Computed values

the junction between Si and SiGe (Ge fraction 0.40625) grown on Si$_{0.5}$Ge$_{0.5}$(001) was studied in HSE06 + SOC, where its conduction band step from Si to Si$_{0.59375}$Ge$_{0.40625}$ equals 0.339 eV, its valence band step from Si$_{0.59375}$Ge$_{0.40625}$ to Si equals -0.207 eV, its computed energy gap of Si equals 0.793 eV and its computed energy gap of Si$_{0.59375}$Ge$_{0.40625}$ equals 0.924 eV. Within HSE06 + SOC, the junction between HgCdSe (Hg fraction 0.125) and HgMgSe (Hg fraction 0.375) grown on ZnTe(001) is found to have a conduction band step from Hg$_{0.125}$Cd$_{0.875}$Se to Hg$_{0.375}$Mg$_{0.625}$Se of 0.327 eV, a valence band step from Hg$_{0.375}$Mg$_{0.625}$Se to Hg$_{0.125}$Cd$_{0.875}$Se of 0.217 eV, a computed energy gap of Hg$_{0.125}$Cd$_{0.875}$Se of 1.132 eV and a computed energy gap of Hg$_{0.375}$Mg$_{0.625}$Se of 1.675 eV. Within HSE06 + SOC, the junction between In$_{0.5}$Al$_{0.25}$Ga$_{0.25}$P and GaAsP (P fraction 0.125) grown on GaAs$_{0.875}$P$_{0.125}$(110) is found to have a conduction band step from In$_{0.5}$Al$_{0.25}$Ga$_{0.25}$P to GaAs$_{0.875}$P$_{0.125}$ of -0.111 eV, a valence band step from GaAs$_{0.875}$P$_{0.125}$ to In$_{0.5}$Al$_{0.25}$Ga$_{0.25}$P of -0.533 eV, a computed energy gap of In$_{0.5}$Al$_{0.25}$Ga$_{0.25}$P of 2.112 eV and a computed energy gap of GaAs$_{0.875}$P$_{0.125}$ of 1.467 eV. ZnTe/CdS0.1875Se0.8125 on GaSb(001) was studied in HSE06 + SOC, where its conduction band step from ZnTe to CdS$_{0.1875}$Se$_{0.8125}$ equals -1.333 eV, its valence band step from CdS$_{0.1875}$Se$_{0.8125}$ to ZnTe equals 0.834 eV, its computed energy gap of ZnTe equals 1.959 eV and its computed energy gap of CdS$_{0.1875}$Se$_{0.8125}$ equals 1.460 eV. the junction between KTa$_{0.25}$Nb$_{0.75}$O$_{3}$ and LaGaO$_{3}$ grown on KTa$_{0.25}$Nb$_{0.75}$O$_{3}$(001) was studied in a dielectric-dependent hybrid + SOC (remark: this method failed a lab check: barrier for electrons), where its conduction band step from KTa$_{0.25}$Nb$_{0.75}$O$_{3}$ to LaGaO$_{3}$ equals 2.316 eV. the junction between BiYO$_{3}$ and BaZr$_{0.75}$Hf$_{0.25}$O$_{3}$ grown on BaZr$_{0.75}$Hf$_{0.25}$O$_{3}$(001) was studied in a dielectric-dependent hybrid + SOC (remark: this method failed a lab check: barrier for electrons), where its conduction band step from BiYO$_{3}$ to BaZr$_{0.75}$Hf$_{0.25}$O$_{3}$ equals 0.448 eV. Within a dielectric-dependent hybrid + SOC, the junction between KNbO$_{3}$ and AgTaO$_{3}$ grown on KNbO$_{3}$(001) (remark: this method failed a lab check: barrier for electrons) is found to have a conduction band step from KNbO$_{3}$ to AgTaO$_{3}$ of 0.818 eV. the junction between InGaP (In fraction 0.5) and AlAsP (P fraction 0.0625) grown on GaAs(001) was studied in HSE06 + SOC, where its conduction band step from In$_{0.5}$Ga$_{0.5}$P to AlAs$_{0.9375}$P$_{0.0625}$ equals -0.068 eV, its valence band step from AlAs$_{0.9375}$P$_{0.0625}$ to In$_{0.5}$Ga$_{0.5}$P equals 0.115 eV, its computed energy gap of In$_{0.5}$Ga$_{0.5}$P equals 1.940 eV and its computed energy gap of AlAs$_{0.9375}$P$_{0.0625}$ equals 1.987 eV. Within HSE06 + SOC, the junction between AlSb and InGaSb (In fraction 0.375) grown on Al$_{0.3125}$Ga$_{0.6875}$Sb(001) is found to have a conduction band step from AlSb to In$_{0.375}$Ga$_{0.625}$Sb of -0.592 eV, a valence band step from In$_{0.375}$Ga$_{0.625}$Sb to AlSb of -0.562 eV, a computed energy gap of AlSb of 1.483 eV and a computed energy gap of In$_{0.375}$Ga$_{0.625}$Sb of 0.328 eV. the junction between AlGaN (Al fraction 0.5625) and InAlN (In fraction 0.1875) grown on GaN(10$\bar{1}$0) was studied in HSE06 + SOC, where its conduction band step from Al$_{0.5625}$Ga$_{0.4375}$N to In$_{0.1875}$Al$_{0.8125}$N equals -0.347 eV and its computed energy gap of Al$_{0.5625}$Ga$_{0.4375}$N equals 4.117 eV. Within HSE06 + SOC, the junction between AlGaAs (Al fraction 0.5) and AlAsP (P fraction 0.1875) grown on Al$_{0.5}$Ga$_{0.5}$As(001) is found to have a conduction band step from Al$_{0.5}$Ga$_{0.5}$As to AlAs$_{0.8125}$P$_{0.1875}$ of -0.359 eV, a valence band step from AlAs$_{0.8125}$P$_{0.1875}$ to Al$_{0.5}$Ga$_{0.5}$As of 0.353 eV, a computed energy gap of Al$_{0.5}$Ga$_{0.5}$As of 1.955 eV and a computed energy gap of AlAs$_{0.8125}$P$_{0.1875}$ of 1.950 eV. the junction between ZnSeTe (Te fraction 0.125) and Ge grown on Ge(110) was studied in HSE06 + SOC (remark: this method failed a lab check: barrier for electrons), where its conduction band step from ZnSe$_{0.875}$Te$_{0.125}$ to Ge equals -0.088 eV. the junction between Ge and Si$_{0.5}$Ge$_{0.46875}$Sn$_{0.03125}$ grown on Ge(110) was studied in HSE06 + SOC, where its conduction band step from Ge to Si$_{0.5}$Ge$_{0.46875}$Sn$_{0.03125}$ equals -0.118 eV, its valence band step from Si$_{0.5}$Ge$_{0.46875}$Sn$_{0.03125}$ to Ge equals 0.295 eV, its computed energy gap of Ge equals 0.716 eV and its computed energy gap of Si$_{0.5}$Ge$_{0.46875}$Sn$_{0.03125}$ equals 0.894 eV. Within HSE06 + SOC, the junction between Ge and AlGaAs (Al fraction 0.8125) grown on GaAs(110) (remark: this method failed a lab check: barrier for electrons) is found to have a conduction band step from Ge to Al$_{0.8125}$Ga$_{0.1875}$As of 0.118 eV. the junction between KTa$_{0.5}$Nb$_{0.5}$O$_{3}$ and K$_{0.5}$Ag$_{0.5}$NbO$_{3}$ grown on SrTiO$_{3}$(001) was studied in a dielectric-dependent hybrid + SOC (remark: this method failed a lab check: barrier for electrons), where its conduction band step from KTa$_{0.5}$Nb$_{0.5}$O$_{3}$ to K$_{0.5}$Ag$_{0.5}$NbO$_{3}$ equals -0.207 eV. PbZrO3/KNbO3 on Ba0.5Pb0.5SnO3(001) was studied in a dielectric-dependent hybrid + SOC (remark: this method failed a lab check: barrier for electrons), where its conduction band step from PbZrO$_{3}$ to KNbO$_{3}$ equals -1.409 eV. Within HSE06 + SOC, GaAs0.9375P0.0625/AlAs0.125P0.875 on GaP0.8125Sb0.1875(001) is found to have a conduction band step from GaAs$_{0.9375}$P$_{0.0625}$ to AlAs$_{0.125}$P$_{0.875}$ of -0.437 eV, a valence band step from AlAs$_{0.125}$P$_{0.875}$ to GaAs$_{0.9375}$P$_{0.0625}$ of 1.015 eV, a computed energy gap of GaAs$_{0.9375}$P$_{0.0625}$ of 1.455 eV and a computed energy gap of AlAs$_{0.125}$P$_{0.875}$ of 2.032 eV. Within HSE06 + SOC, the junction between InGaSb (In fraction 0.4375) and InAlSb (In fraction 0.0625) grown on In$_{0.3125}$Al$_{0.6875}$Sb(001) is found to have a conduction band step from In$_{0.4375}$Ga$_{0.5625}$Sb to In$_{0.0625}$Al$_{0.9375}$Sb of 0.714 eV, a valence band step from In$_{0.0625}$Al$_{0.9375}$Sb to In$_{0.4375}$Ga$_{0.5625}$Sb of 0.388 eV, a computed energy gap of In$_{0.4375}$Ga$_{0.5625}$Sb of 0.244 eV and a computed energy gap of In$_{0.0625}$Al$_{0.9375}$Sb of 1.346 eV. Within HSE06 + SOC, the junction between AlGaAs (Al fraction 0.375) and InAlP (In fraction 0.3125) grown on GaAs(001) is found to have a conduction band step from Al$_{0.375}$Ga$_{0.625}$As to In$_{0.3125}$Al$_{0.6875}$P of -0.312 eV, a valence band step from In$_{0.3125}$Al$_{0.6875}$P to Al$_{0.375}$Ga$_{0.625}$As of 0.586 eV, a computed energy gap of Al$_{0.375}$Ga$_{0.625}$As of 1.812 eV and a computed energy gap of In$_{0.3125}$Al$_{0.6875}$P of 2.087 eV. the junction between Sr$_{0.5}$Ca$_{0.5}$ZrO$_{3}$ and PbSnO$_{3}$ grown on PbHfO$_{3}$(001) was studied in a dielectric-dependent hybrid + SOC (remark: this method failed a lab check: barrier for electrons), where its conduction band step from Sr$_{0.5}$Ca$_{0.5}$ZrO$_{3}$ to PbSnO$_{3}$ equals -1.959 eV. Within a dielectric-dependent hybrid + SOC, the junction between BiScO$_{3}$ and BaZrO$_{3}$ grown on LaInO$_{3}$(001) (remark: this method failed a lab check: barrier for electrons) is found to have a conduction band step from BiScO$_{3}$ to BaZrO$_{3}$ of 1.021 eV. the junction between SiGe (Ge fraction 0.21875) and SiGe (Ge fraction 0.4375) grown on Si$_{0.5}$Ge$_{0.5}$(001) was studied in HSE06 + SOC, where its conduction band step from Si$_{0.78125}$Ge$_{0.21875}$ to Si$_{0.5625}$Ge$_{0.4375}$ equals 0.207 eV, its valence band step from Si$_{0.5625}$Ge$_{0.4375}$ to Si$_{0.78125}$Ge$_{0.21875}$ equals -0.122 eV, its computed energy gap of Si$_{0.78125}$Ge$_{0.21875}$ equals 0.870 eV and its computed energy gap of Si$_{0.5625}$Ge$_{0.4375}$ equals 0.955 eV. Within HSE06 + SOC, GaAs0.5Sb0.5/InP on InP(001) is found to have a conduction band step from GaAs$_{0.5}$Sb$_{0.5}$ to InP of -0.154 eV, a valence band step from InP to GaAs$_{0.5}$Sb$_{0.5}$ of 0.797 eV, a computed energy gap of GaAs$_{0.5}$Sb$_{0.5}$ of 0.741 eV and a computed energy gap of InP of 1.384 eV. Experimentally, the interface of GaAs0.5Sb0.5 with InP has a valence band offset of 0.62 eV (GaAs0.5Sb0.5's edge is the higher, approximate, type-II alignment). Within HSE06 + SOC, the junction between SiGe (Ge fraction 0.65625) and Si grown on Ge(001) is found to have a conduction band step from Si$_{0.34375}$Ge$_{0.65625}$ to Si of -0.589 eV, a valence band step from Si to Si$_{0.34375}$Ge$_{0.65625}$ of 0.321 eV, a computed energy gap of Si$_{0.34375}$Ge$_{0.65625}$ of 0.737 eV and a computed energy gap of Si of 0.469 eV.